monoclinic Ca₂Sn₃O₈ (C2/m) / r2SCAN+rVV10 / net moment: 0.0 μB per atom
alpha-pentatantalum trisilicide / DFT-r2SCAN / net moment: 0.0 μB per atom
hexagonal Nb₅S₈ (P6₃/mmc) / DFT-r2SCAN / net moment: 0.1 μB per atom
orthorhombic Nb₃PN (Cmcm) / DFT-r2SCAN / net moment: 0.0 μB per atom
monoclinic ZrSn₂F₈ (C2/m) / r2SCAN+rVV10 / net moment: 0.0 μB per atom
orthorhombic AuGa (Pnma) / DFT-r2SCAN / net moment: 0.0 μB per atom
trigonal MgZnNiTi₃O₉ (P3) / r2SCAN+U (remark: the magnetic order is undecided) / net moment: 0.0 μB per atom
HgCd3Te4 (P-43m) / r2SCAN+rVV10 / net moment: 0.0 μB per atom